First-principles data

transition-state theory on rev-vdW-DF2//r2SCAN+rVV10 (no better than guessing on published processes) gives the initial uptake of HfCl4 after the inhibitor 3-hexyne (100 Pa; a layer with a one-molecule gap in each cell wherever it stays) on pristine W(110) compared to a-SiO2 with a surface OH density of 4.1 per nm² (precursor pressure at the surface 10 Pa) (remark: this method missed its lab check on sticking probabilities; first steps on ideal surfaces, not a film's selectivity; one patch of a glass that a learned potential made; the slab has a lower form; this approach missed its lab check on selectivity; uptake on W(110) is rough) a log10 of the W(110)/SiO2 uptake rate ratio at 150 °C of -2.3 and a log10 of the W(110)/SiO2 uptake rate ratio at 250 °C of -2.4.